DFT results

InGaZnO₄ (amorphous, quench rate = 270 K/ps), In atom (bonded to 5 O at 2.07 to 2.33 Å) (the higher in coupling of 2 such), pristine, quenched model 4 | HSE06 on r2SCAN geometries (remark: such values missed their lab check, which had only other elements; a learned potential made the glass) | quadrupole coupling C_Q of ¹¹⁵In: 445 MHz